Simulation summary

Q: What does r2SCAN meta-GGA give for a Zn atom (bonded to 4 O; 2.54 Å from the defect) at interstitial H (charge -1; as H on metal; nearest metals Zn at 1.6 Å, Zn at 1.7 Å, Zn at 2.5 Å, Zn at 2.9 Å and Zn at 3.1 Å) in a-InGaZnO4 at a low density of 5.53 g/cm³ (remark: not checked against measurements; a learned potential made the glass; usually not the lowest form at this charge; includes a lasting rearrangement of the glass; without the cell's charged background, about 0.2 eV higher per unit of positive charge; with the core hole its sign may differ)?
A: The initial-state Zn 1s binding energy relative to the average for zinc in the defect-free film is -0.13 eV and the defect-induced initial-state shift in the Zn 1s binding energy of the same atom is -0.12 eV.

Q: What does r2SCAN+rVV10 give for wurtzite GaN with Ca on 4.17% of the cation sites and Hf on 4.17% of the cation sites (stress-free, one quasi-random Ga44Ca2Hf2N48 cell)?
A: The average Z*_Born(Ga) for directions perpendicular to c is 2.65 e, the average Born effective charge of Ga, ∥ c is 2.79 e, the average Z*_Born(Ca) for directions perpendicular to c is 2.17 e, the average Born effective charge of Ca, ∥ c is 2.30 e, the average Z*_Born(Hf) for directions perpendicular to c is 3.43 e and the average Born effective charge of Hf, ∥ c is 4.00 e.

Q: What does r2SCAN+rVV10 give for a surface Rh atom (bonded to 9 Rh, and to Cl and Si of the adsorbate; 0.1 Å above the adsorbate-free surface's top heavy atom) beside intact adsorbed SiCl2 on pristine rhodium (111) substrate (surface coverage 1.01 nm⁻²) (remark: at best metastable, as a reacted form is lower)?
A: The minimum bond distance r_min(Rh–Rh) is 2.66 Å, the largest bonded Rh–Rh distance is 2.76 Å, the Rh–Cl bond length to the adsorbate is 2.50 Å and the Rh–Si bond length to the adsorbate is 2.78 Å.

Task: estimate the r2SCAN meta-GGA result for a Ga dangling bond back-bonded to three N atoms near the interface of Si3N4 on the polar faces of Al0.25Ga0.75N (0.6 Å into the Al0.25Ga0.75N from interface 1, the metal face, (0001), of Al0.25Ga0.75N against Si3N4, total charge 0, reaction: Ga-H + H′2 → Ga-H′ + HH′) (remark: one path at one site in one model; the bonds that change differ from those named; only H's modes are counted; not checked against measurements).
Answer: ΔZPE of the forward barrier for H 0.013 eV, zero-point correction to the forward migration or reaction barrier for ²H 0.009 eV, ΔE_ZPE,rev (H) 0.014 eV, ΔZPE‡_rev (D) 0.010 eV, zero-point vibrational energy (ZPVE) correction to the energy of reaction, with H -0.001 eV and change in reaction energy due to zero-point energy, deuterated 0.000 eV

Task: estimate the CCSD(T)//ωB97X-D3(BJ) result for the electron-induced dipolar dissociation of gaseous BH2(OH2) into H⁻ and BH(OH2)⁺ (remark: not checked against measurements; the neutral has a lower form).
Answer: E_th (thermochemical, 0 K) 9.68 eV

Task: estimate the scalar-relativistic Hartree-Fock result for a two-atom system of uncharged Al and Pb in free space (vs. E_cm, classical scattering on the repulsive part of V(r), lowest state found) (remark: not checked against measurements).
Answer: transport cross section at 100 eV 4.24 Å², transport cross section at 300 eV 2.59 Å², transport cross section at 1000 eV 1.34 Å² and transport cross section at 3000 eV 0.669 Å²

Q: What does r2SCAN+rVV10 give for polar orthorhombic (Pca21) ZrO2 with In on 12.5% of the cation sites and compensating vacancies on 3.12% of the O sites (stress-free, one quasi-random Zr28In4O62 cell, single domain, axis 1 the long one and 3 along the polarization as counted from fluorite) (remark: not checked against measurements)?
A: The piezoelectric coefficient d33 is -2.4 pm/V, the piezoelectric coefficient d31 is -2.5 pm/V, the piezoelectric coefficient d32 is -2.7 pm/V, the piezoelectric coefficient d15 is -2.0 pm/V, the piezoelectric coefficient d24 is 9.1 pm/V and the effective d33,f of a film clamped by its substrate, along c is -4.03 pm/V.

Q: What does r2SCAN-D4//ωB97X-D3(BJ) give for the gas-phase dissociative electron attachment e⁻ + GeMe(NH2)2 → GeMe(NH2) + NH2⁻ (remark: not checked against measurements)?
A: The E_th (thermochemical, 0 K) is 1.39 eV.